Q: What does GGA-PBEsol give for a neutral niobium-on-zirconium antisite defect (4-fold site) in NbZr$_{2}$LaO$_{8}$ (I-4) (calculated in a cell of 24 atoms)?
A: The net spin magnetic moment per cell is 1 μ_B and the largest local spin magnetic moment μ$_{spin}$ is 0.277 μ_B.

Q: What does DFT-LDA give for a substitutional nickel impurity at the gallium site (6-fold site) in β-Ga$_{2}$O$_{3}$ (C2/m) (with 12.5% nickel)?
A: The net spin magnetic moment per cell is 1 μ_B and the largest local spin magnetic moment μ$_{spin}$ is 0.716 μ_B.

Q: What does HSE give for the (001) surface plane of Zr$_{2}$Hf$_{2}$N$_{3}$ (C2/m) (slab thickness = 10.8 Å)?
A: The calculated E$_{gap}$ is 0.00 eV.

Q: What does r2SCAN-L give for WAl5 (P6322)?
A: The density of electronic states g(E) within roughly 0.4 eV on either side of the Fermi level is 0.187 states/eV per atom.

Task: estimate the r2SCAN+rVV10 result for the (001) surface plane of NiZr$_{2}$Ge$_{2}$ (C2/m) (slab thickness = 8.5 Å).
Answer: calculated E$_{gap}$ 0.00 eV

Q: What does DFT-LDA give for the (010) surface plane of AlLa$_{2}$Si (Amm2) (slab thickness = 6.7 Å) (remark: doubtful: it includes the strain energy of another functional's geometry)?
A: The E$_{surf}$ is 1.25 J/m².

Q: What does GGA-PBEsol give for a substitutional nitrogen impurity at the oxygen site (3-fold site) in TiHf$_{3}$O$_{8}$ (P-43m) (1-in-16 replacement)?
A: The substitutional energy is 5.37 eV.

Task: estimate the HSE result for ZrVCu2Ge4 (P4mm).
Answer: density of electronic states g(E) within roughly 0.4 eV on either side of the Fermi level 0.209 states/eV per atom

Q: What does mTASK give for a neutral rhodium-on-niobium antisite defect in PdPtRhNb (I-4m2) (calculated in a cell of 32 atoms)?
A: The density of electronic states g(E) within roughly 0.4 eV on either side of the Fermi level is 0.663 states/eV per atom.

Task: estimate the RPA@r2SCAN result for Cu$_{3}$CoAlTa (R3m).
Answer: formation energy from the elements -0.02 eV/atom

Q: What does r2SCAN+D3(BJ) give for Ga$_{4}$TeS$_{3}$ (Cm)?
A: The formation energy from the elements is -0.69 eV/atom.

Q: What does OFR2 give for tetragonal scheelite VBiO$_{4}$ (I4$_{1}$/a)?
A: The calculated widest band gap in the vicinity of the Fermi level is 2.335 eV and the calculated energy gap between occupied and unoccupied states is 2.335 eV.